When a complex of a W atom occupying a Hf lattice site and interstitial H in ordered Hf0.5Zr0.5O2 in No. 7 (polar orthorhombic phase, Hf and Zr in alternate (001) planes, charge +1, C1 symmetry, local vibrational mode: the 2nd highest of 3, a bend or wag of H across its bond to O) is calculated with r2SCAN, the kinetic energy distribution (KED) fraction for the H atom in the defect is 0.94 and the normalized kinetic energy distribution (KED) weight in the mode for a neighboring O atom 0.97 Å away from the defect's H is 0.03. We ran HSE06 on Y on Al's site next to interstitial H in wurtzite AlN in P63mc (charge 0, spin 1/2, about Cs symmetry, nucleus: N with 4 Al at 1.88 to 1.91 Å, 2.27 Å from the atom with the most spin) (remark: this charge is never the stable one) and found that its smallest-magnitude principal value of the ¹⁴N hyperfine tensor is 6.68 MHz, its principal component of A(¹⁴N) with the second-largest magnitude is 6.76 MHz, its A(¹⁴N) principal value (largest in magnitude) is 18.3 MHz and its core polarisation term of the ¹⁴N isotropic HFCC is -3.56 MHz. We ran HISS on a Si vacancy with added 4 H near the interface of Si4O5N2 on Si(001) (3.4 Å into the Si from interface 1) (remark: one site in one model; a nearby site is lower; a lower state of another sort isn't counted; a broken-symmetry spin state; not checked against measurements) and found that its −ΔE for the capture of 4 free H atoms, with q = 0 before and after capture is 13.15 eV and its binding energy w.r.t. 4 gas-phase H atoms (positive when bound), mid-gap Fermi level of Si is 13.15 eV. When an O atom (neighbours Ga at 1.85 Å (which has 4 O), Zn at 1.91 Å (4 O), Zn at 1.93 Å (4 O)) in Ga-Zn-O in the amorphous phase (Ga:Zn at. ratio 1:5) (undefected host, quenched structure no. 2, broadening width 1 eV, energies corrected to reproduce the experimental peak in ZnO) is calculated with LAK with a full core hole on r2SCAN geometries (remark: not checked against measurements; a learned potential made the glass), the absolute height of the 1st of 4 peaks in the oxygen K-edge absorption spectrum is 1.05 Mb, the oxygen K-edge photoabsorption cross section at peak 2 of 4 is 0.85 Mb, the σ_abs at the 3rd of 4 O K-edge peaks is 0.98 Mb and the σ_peak (O K-edge, peak 4 of 4) is 0.51 Mb. We ran rev-vdW-DF2 on the band of the C-H stretch of CH3 bonded to N (mixed with the symmetric C-H stretch of CH3 bonded to Si; 2 modes per cell) at the reacting site after the step SiMe3(NMe2) → SiMe3* + NMe2* on adsorbate-free Cu(111) (simulation cell of 0.9 nm²) (remark: the product may have lower forms) and found that its mean internuclear distance r of the bonds taking part in the stretch is 1.109 angstrom. When a C atom occupying an O lattice site in hexagonal lanthana (spin state with total moment 0 μB for defect charge +6 and 1 μB for defect charge +5, metastable form of the defect at charge +5) is calculated with r2SCAN (remark: it has rearranged away from the named sites; one charge is never the lowest (negative U); an unsure charge correction; the host also self-traps holes; such energies were too low in their lab check), the vertical emission energy for radiative hole capture at charge state +5 is 1.32 eV and the vertical absorption energy for exciting a valence band electron to the defect at charge +6 is 3.38 eV. We ran PBEsol on a perovskite cell of 8 SrZrO3 units with co-substitution of 1 Zr by Ga and 1 O by F (most stable configuration found, fully relaxed, P1 symmetry, pseudocubic a ≤ b ≤ c) (remark: not checked against measurements; the cell is polar, so this may be a frozen ferroelectric's response; includes local shifts around the defects) and found that its ionic polarisation using formal charges is 1.4 μC cm⁻². We ran r2SCAN+rVV10//rev-vdW-DF2 on the reaction SiH3N(C(CH3)(NCH(CH3)2))(CH(CH3)2)* → SiH2N(C(CH3)(NCH(CH3)2))(CH(CH3)2)* + H* on Ni/Si-terminated NiSi(010) (axes b < a < c) (remark: not checked against measurements; a lower, chelated state may have been missed) and found that its ΔEr (each adsorbed species calculated separately) is -0.86 eV. When interstitial Fe in m-hafnia (net spin moment: 2 μB for charge 0, 1 μB for charge -1) is calculated with DD-r2SCAN, the generalized coordinate change ΔQ, charge states 0/-1 is 3.68 amu^½ Å and the ΔR_max between charge states 0 and -1 is 0.33 angstrom. When an O atom (bonded to 1 Ga and 2 Zn; to 1 Ga and 3 Zn without the defect; 3.89 Å from the defect) at interstitial H (charge -1; as a hydroxyl; nearest metals Zn at 2.4 Å, Zn at 2.5 Å, Ga at 2.6 Å, Ga at 2.7 Å and Zn at 2.7 Å) in Ga-Zn-O in the amorphous phase (Ga:Zn at. ratio 1:1) is calculated with r2SCAN (remark: not checked against measurements; a learned potential made the glass; metals trap two of the electrons; includes a lasting rearrangement of the glass; without the cell's charged background, about 0.2 eV higher per unit of positive charge; with the core hole its sign may differ), the initial-state O 1s core-level shift (CLS) from the mean O binding energy in the defect-free film is 0.03 eV and the O 1s binding energy shift in the initial-state approximation, relative to the same atom without the defect is -0.33 eV. When an O atom (bonded to 3 In and 1 Zn; 2.36 Å from the defect) at an O vacancy (charge +2; the missing O was bonded to 2 In and 1 Zn; nearest metals In at 2.4 Å, In at 2.4 Å, Zn at 2.7 Å, Zn at 3.0 Å and Zn at 3.4 Å) in amorphous In-Zn oxide (In:Zn = 1:3) is calculated with HSE06 on r2SCAN geometries (remark: such values missed their lab check; a learned potential made the glass), the NQCC C_Q for ¹⁷O is 3.89 MHz. When a bilayer of GaSe-type GaInSe2 (Se-Ga-In-Se from the bottom) on SnSe2 in AbC AccA stacking (sites lettered from the bottom, anions in capitals, strained to a common lattice) is calculated with rev-vdW-DF2 with spin-orbit coupling (remark: not checked against measurements), the valence band edge Ev relative to the upper vacuum level (at fractional position 0.21 along the line from Γ to K) is -6.041 eV, the fraction of the VBM probability density in layer 1 from the bottom is 22 %, the fraction of the VBM probability density in layer 2 from the bottom is 78 %, the EC(M) − E_vac,top is -5.578 eV, the proportion of the conduction-band-edge state localised in layer 1 from the bottom is 95 % and the proportion of the conduction-band-edge state localised in layer 2 from the bottom is 5 %. We ran DD-PBE0 + transition-state theory with r2SCAN prefactors on H interstitial in an amorphous In-W mixed oxide (In:W = 5:1 by moles of metal) (independent structural model 3 with 165 atoms) (remark: a learned potential made the glass; the activation energy is too high, to judge by measurements on In-Ga-Zn oxides) and found that its log10(D [cm²/s]) (q = +1, T = 100 °C) is -16.9, its log10(D [cm²/s]) (q = +1, T = 200 °C) is -13.6, its log10(D [cm²/s]) (q = +1, T = 300 °C) is -11.5 and its log10(D [cm²/s]) (q = +1, T = 400 °C) is -10.1. We ran optB88-vdW//rev-vdW-DF2 on the reaction Al(N(CH3)2)F* → Al(N(CH3)2)* + F* on Al-terminated D023-ZrAl3(110) (remark: the same calculation in rev-vdW-DF2 missed its lab check) and found that its activation barrier relative to the adsorbed reactant is 0.71 eV. We ran LAK + Landauer transport on the fcc Rh Σ7(321)[-111] symmetric tilt GB with Zn solute (on Rh sites, solute coverage 3.7 atoms/nm²) (remark: the same calculation in r2SCAN missed its lab check on pure metals' clean boundaries; may not be converged) and found that its change in specific resistance relative to the clean grain boundary is -0.018 fΩ m², its ASR (area-specific resistance) is 0.476 fΩ m², its electron reflection coefficient R (mean) is 52.6 % and its areal Landauer conductance is 1.103 ×10¹⁵ S/m². When a complex of a F atom occupying an O lattice site and a Ga atom occupying an Al lattice site in θ-aluminum oxide in No. 12 (lowest-energy configuration for each charge state) is calculated with HSE06 (remark: the pair may not be bound; not checked against measurements), the formation enthalpy change ΔHf of the defect (q = +1, EF = E_VBM) at -1.5% hydrostatic volumetric strain is 73 meV, the formation enthalpy change ΔHf of the defect (q = +1, EF = E_VBM) at +1.5% hydrostatic volumetric strain is -74 meV, the E_form(ε_biax = -2%) − E_form(ε_biax = 0), (001) plane, q = +1, EF = EV is 137 meV, the E_form(ε_biax = +2%) − E_form(ε_biax = 0), (001) plane, q = +1, EF = EV is -146 meV, the change in defect formation energy at -1% strain under uniaxial stress along [100], charge state +1, Fermi level at the VBM is 10 meV and the change in defect formation energy at +1% strain under uniaxial stress along [100], charge state +1, Fermi level at the VBM is -12 meV. When an O atom (bonded to 2 Ga and 2 Zn; to 1 Ga and 2 Zn without the defect; 3.30 Å from the defect) at interstitial H (charge +1; as a hydroxyl; nearest metals Ga at 2.3 Å, In at 2.5 Å, In at 2.5 Å, Ga at 2.6 Å and Ga at 2.8 Å) in a-In–Ga–Zn–O with cation ratio In:Ga:Zn = 1:4:1 is calculated with r2SCAN (remark: not checked against measurements; a learned potential made the glass; without the cell's charged background, about 0.2 eV higher per unit of positive charge; with the core hole its sign may differ), the initial-state O 1s core-level shift (CLS) from the mean O binding energy in the defect-free film is 0.10 eV and the O 1s binding energy shift in the initial-state approximation, relative to the same atom without the defect is 0.47 eV. We ran r2SCAN on interstitial H near the interface of orthorhombic Hf0.5Zr0.5O2(100) on amorphous Al2O3 (3.6 Å into the amorphous Al2O3 from interface 1, bonded to 1 O at charge +1, bonded to 2 Al at charge -1) (remark: one site in one model; includes a wider rearrangement of the stack; the same calculation in HSE06 missed its lab check) and found that its effective correlation energy U_eff at charge state 0 is -2.91 eV. We ran r2SCAN on a Ga atom (bonded to 5 O; to 4 O without the defect; 2.54 Å from the defect) at interstitial H (charge -1; as a hydroxyl; nearest metals Ga at 2.3 Å, Ga at 2.5 Å, Ga at 2.6 Å, Ga at 2.7 Å and Ga at 2.9 Å) in amorphous In-Ga oxide (In:Ga = 1:5) (remark: not checked against measurements; a learned potential made the glass; metals trap two of the electrons, and in HSE06 such forms are almost never as stable as charge +1; includes a lasting rearrangement of the glass; without the cell's charged background, about 0.2 eV higher per unit of positive charge; with the core hole its sign may differ) and found that its initial-state Ga 1s core-level shift (CLS) from the mean Ga binding energy in the defect-free film is -0.27 eV and its Ga 1s binding energy shift in the initial-state approximation, relative to the same atom without the defect is -0.12 eV. When a Cl atom (bonded to Al, and to Ru of the surface; one of 2 alike) of intact adsorbed AlMeCl2 on adsorbate-free Ru(0001) (0.99 nm⁻² coverage) is calculated with RPBE ΔSCF on r2SCAN+rVV10 geometries (remark: not checked against measurements; at best metastable, as a reacted form is lower), the core-level Cl 2p3/2 binding-energy shift (relative to Cl bonded to Al in gaseous AlMeCl2, after adding the adsorbate-free surface's work function) is -2.28 eV. When gaseous LaCl2(SH) (name: dichloro(sulfanyl)lanthanum) is calculated with G0W0@ωB97X-D3(BJ)//ωB97X-D3(BJ) (remark: not checked against measurements), the binding energy of occupied level 7, counted from the highest, with levels of like energy grouped is 13.8 eV, the binding energy of occupied level 8, counted from the highest, with levels of like energy grouped is 21.4 eV, the binding energy of occupied level 9, counted from the highest, with levels of like energy grouped is 23.2 eV, the binding energy of occupied level 10, counted from the highest, with levels of like energy grouped is 23.7 eV, the binding energy of occupied level 11, counted from the highest, with levels of like energy grouped is 27.3 eV and the binding energy of occupied level 12, counted from the highest, with levels of like energy grouped is 27.4 eV. We ran LDA on r2SCAN+rVV10 geometries on a shorted FeCAP made of (001)-oriented Pca21 ZrO2 and (111)-oriented, titanium-terminated TiN electrodes (8 cation planes thick, rock-salt TiN strained to fit the film, abrupt single-domain model, polarization counted from cubic fluorite, with 1 O removed for each outermost cation at its top interface) (remark: not checked against measurements; a band edge is near the Fermi level in r2SCAN+rVV10, so carriers may spill into the film; electrons in the film probably pin an interface's barrier) and found that its difference in average electron barrier height of the two interfaces (polarization up minus down) is -0.14 eV. When an O atom (neighbours Ga at 1.91 Å (which has 5 O), Ga at 1.92 Å (5 O), Zn at 2.02 Å (5 O); 2.94 Å from the defect) at an O vacancy (charge 0; the missing O was bonded to 2 Ga and 2 Zn; nearest metals Ga at 1.5 Å, Ga at 1.7 Å, Zn at 2.5 Å, Zn at 2.6 Å and Ga at 3.3 Å) in Ga-Zn-O in the amorphous phase (Ga:Zn at. ratio 5:1) (spectrum broadened by 1 eV, photon energies calibrated using the experimental ZnO peak) is calculated with LAK with a full core hole on r2SCAN geometries (remark: not checked against measurements; a learned potential made the glass), the absolute height of the 1st of 3 peaks in the oxygen K-edge absorption spectrum is 1.09 Mb, the oxygen K-edge photoabsorption cross section at peak 2 of 3 is 0.62 Mb and the σ_abs at the 3rd of 3 O K-edge peaks is 0.72 Mb. When the gas-phase protolysis SiHCl2OH + H2O → SiHCl(OH)2 + HCl is calculated with ωB97M-V//ωB97X-D3(BJ), the ΔH_rxn at 298 K is -15.6 kJ mol⁻¹, the ΔGr at 1 bar and 100 °C is -16.2 kJ mol⁻¹, the ΔGr at 1 bar and 200 °C is -16.5 kJ mol⁻¹, the ΔGr at 1 bar and 300 °C is -16.9 kJ mol⁻¹ and the ΔGr at 1 bar and 400 °C is -17.4 kJ mol⁻¹.